Calculated properties

| Compound | Space group | Theory | Computed band gap [eV] |
|---|---|---|---|
| rhodium palladium antimonide RhPdSb4 | P21/c, no. 14 | HSE06 | 0.00 |
| Ta3TeI4Br3 | P3m1, no. 156 | HSE06 | 1.44 |